Computed values

beta-Ga2O3 (space group #12), complex of a substitutional S impurity at the O site and a substitutional Cl impurity at the O site / HSE (remark: Cl_O–S_O(+5) may not be converged; S_O(+4) may not be converged; the host may rearrange around S_O(+4)) / complex binding energy (isolated defects minus complex) for Cl_{O}[1+] + S_{O}[4+] → (Cl_{O}–S_{O})[5+]: -0.84 eV